formula	space group	experiment	theory	result
CrMo3C3	Pmn21, orthorhombic	-	r2SCAN	maximum on-site magnetic moment 1.83 μB; μ_0M_s 0.00 T; absolute value of the spin polarization at EF 0.00 %
SrCuZnF7	P42/mmc	-	r2SCAN	maximum on-site magnetic moment 1.18 μB; μ_0M_s 0.00 T; magnetic energy difference ΔE = E_other − EFM (lowest-energy other order) -7 meV per magnetic atom
BaFe2S4	Cccm	-	r2SCAN	maximum on-site magnetic moment 3.31 μB; μ_0M_s 0.00 T; magnetic energy difference ΔE = E_other − EFM (lowest-energy other order) -596 meV per magnetic atom
ilmenite-type MnCoO3	-	saturation magnetisation = 0.161 T (ilmenite, 298 K)	r2SCAN+U	maximum on-site magnetic moment 2.58 μB; μ_0M_s 0.00 T; magnetic energy difference ΔE = E_other − EFM (lowest-energy other order) -52 meV per magnetic atom
CrNi2CuO6	R-3m, rhombohedral	-	r2SCAN+U	maximum on-site magnetic moment 1.94 μB; μ_0M_s 0.34 T; absolute value of the spin polarization at EF 100 %; magnetic energy difference ΔE = E_other − EFM (lowest-energy other order) 4 meV per magnetic atom
PtCo2S3	P-3m1, trigonal	-	r2SCAN+rVV10	maximum on-site magnetic moment 1.53 μB; μ_0M_s 0.01 T; absolute value of the spin polarization at EF 10 %; magnetic energy difference ΔE = E_other − EFM (lowest-energy other order) -15 meV per magnetic atom
MoZn2SiN4	P1, triclinic	-	r2SCAN	maximum on-site magnetic moment 0.28 μB; μ_0M_s 0.00 T; magnetic energy difference ΔE = E_other − EFM (lowest-energy other order) -291 meV per magnetic atom
WFeBa3N5	C2/c, monoclinic	-	r2SCAN	maximum on-site magnetic moment 3.07 μB; μ_0M_s 0.00 T; magnetic energy difference ΔE = E_other − EFM (lowest-energy other order) -399 meV per magnetic atom